DFT results

| Compound | Space group | Method | Mean Bader basin volume (Sr) [Å³] | Mean Bader basin volume (Ca) [Å³] | Mean Bader basin volume (Mg) [Å³] |
|---|---|---|---|---|---|
| SrCa10Mg2 | Fmmm | DFT-r2SCAN | 31.7 | 33.4 | 66.0 |